Simulation summary

half-Heusler YNiBi, +1.5% (001) biaxial strain by GW (G0W0@PBE) => calculated bandgap energy 0.7 eV
GeCO$_{4}$ [F$\bar{4}$3m] by PBE0 => calculated bandgap energy 5.7 eV